DFT results

Compound; System; Method; Remark; Core-level C 1s binding energy (from the Fermi level, calibrated to one measured line) [eV]
clean W(110) surface; "C atom (in C4O4W; bonded to O and W, and to 2 W of the surface) of the adsorbed product of the step W(CO)5* → W(CO)4* + CO* (earlier: W(CO)6 dissociates at its bond to CO), adsorbed at an areal density of 0.88/nm²"; PBEsol ΔSCF on r2SCAN+rVV10 geometries; "its lab check passed, but had no case like this; the product may have lower forms"; 284.69